Simulation summary

* TiPtS$_2$Se$_2$ (P2/m, No. 10): rVV10 average distance from the Ti site to its 6 nearest neighbors 2.512 Å
* ordered TiVS$_{3.5}$Se$_{0.5}$ (Pm, No. 6): PBE+D3(BJ) average distance from the Ti site to its 6 nearest neighbors 2.433 Å
* WTi3S3Se5 (Pm): PBE+D3(BJ) average distance from the Ti site to its 6 nearest neighbors 2.499 Å
* ordered Hf$_{0.5}$Ti$_{0.5}$N (C2/m, No. 12): r2SCAN average distance from the Ti site to its 6 nearest neighbors 2.186 Å
* W$_3$TiS$_2$Se$_6$ (Pm, No. 6): PBE+D3(BJ) average distance from the Ti site to its 6 nearest neighbors 2.505 Å
* TiGeSiN$_4$ (Cm, No. 8): PBEsol average distance from the Ti site to its 6 nearest neighbors 2.026 Å
* TiMo$_3$N$_4$ (P2/m, No. 10): PBE average distance from the Ti site to its 6 nearest neighbors 2.149 Å
* Hf3TiS8 (P2/m): PBE+D3(BJ) average distance from the Ti site to its 6 nearest neighbors 2.444 Å
* TiPtS$_4$ (P2/m, No. 10): rev-vdW-DF2 average distance from the Ti site to its 6 nearest neighbors 2.439 Å
* W2Ti2S7Se (Pm): PBE+D3(BJ) average distance from the Ti site to its 6 nearest neighbors 2.436 Å
* ordered Hf$_{0.5}$Ti$_{0.5}$S$_2$ (P2/m, No. 10): PBE+D3(BJ) average distance from the Ti site to its 6 nearest neighbors 2.437 Å
* Li$_3$Ti$_2$SbO$_6$ (C2/m, No. 12): PBE average distance from the Ti site to its 6 nearest neighbors 2.104 Å
* Ta$_2$Nb$_2$TiN$_5$ (C2/m, No. 12): PBEsol average distance from the Ti site to its 6 nearest neighbors 2.139 Å
* GeTi$_3$O$_8$ (C2/m, No. 12): PBE average distance from the Ti site to its 6 nearest neighbors 1.974 Å